Computed values

According to TM, the La-Pd-Sn compound LaPd$_2$Sn$_2$ in C2/m, No. 12 (remark: doubtful: it includes the strain energy of another functional's geometry) has a heat of formation of -0.84 eV/atom.

According to TASK, the Sr-Pt-In compound SrPtIn$_2$ in P2$_1$/m, No. 11 has a density of electronic states g(E) within roughly 0.4 eV on either side of the Fermi level of 0.357 states/eV per atom.

According to DFT (PBEsol), Ca2Pt3Sb in R-3m has a density of electronic states g(E) within roughly 0.4 eV on either side of the Fermi level of 0.438 states/eV per atom.

At the r2SCAN meta-GGA level, a neutral vacant Mg site (Va$_{Mg}$) in calcium magnesium manganese selenide (CaMg$_2$MnSe$_4$) in Fmmm, No. 69 (32-atom supercell) shows an average outward breathing displacement of the defect's nearest neighbours of 0.146 Å and a largest displacement magnitude among host-lattice atoms of 0.341 Å.